DFT results

a free-standing ZrO2 slab (parent phase: tetragonal P42/nmc, orientation: (001), cation layers: 6) (Miller indices referred to a 3.6 × 3.6 × 5.2 Å cell, 1 NH3 adsorbed per 26 Å² surface cell on each side) was studied in r2SCAN+rVV10 (remark: not checked against measurements; the film left that phase as it relaxed, and what it became depends on the search; sensitive to the arrangement of H), where its average nearest-neighbour bond length in cation plane 1 starting from the higher-vacuum-level face equals 2.135 Å, its average nearest-neighbour bond length in cation plane 2 starting from the higher-vacuum-level face equals 2.142 Å, its average nearest-neighbour bond length in cation plane 3 starting from the higher-vacuum-level face equals 2.146 Å, its average nearest-neighbour bond length in cation plane 4 starting from the higher-vacuum-level face equals 2.147 Å, its average nearest-neighbour bond length in cation plane 5 starting from the higher-vacuum-level face equals 2.140 Å and its average nearest-neighbour bond length in cation plane 6 starting from the higher-vacuum-level face equals 2.131 Å. a free-standing (010) film of 6 cation layers cut from polar orthorhombic (Pca21) Hf0.5Zr0.5O2 (polar axis c, Hf and Zr in alternate planes, with 2 HF taken up on each face per 27 Å² cell) was studied in r2SCAN+rVV10 (remark: not checked against measurements), where its mean bond length in cation plane 1 from each surface, averaged over both sides equals 2.111 Å, its mean bond length in cation plane 2 from each surface, averaged over both sides equals 2.141 Å and its mean bond length in cation plane 3 from each surface, averaged over both sides equals 2.141 Å. a Pca2_1 HfO2 (001) slab in vacuum (4 cation layers) (c-axis polarization, 26 Å² cell, 2 H2O added to each surface, 1 H⁺ relocated from the positively poled to the negatively poled surface) was studied in r2SCAN+rVV10 (remark: not checked against measurements), where its ⟨d_bond⟩ in cation layer 1 from the P+ face equals 2.128 Å, its ⟨d_bond⟩ in cation layer 2 from the P+ face equals 2.132 Å, its ⟨d_bond⟩ in cation layer 3 from the P+ face equals 2.132 Å and its ⟨d_bond⟩ in cation layer 4 from the P+ face equals 2.128 Å.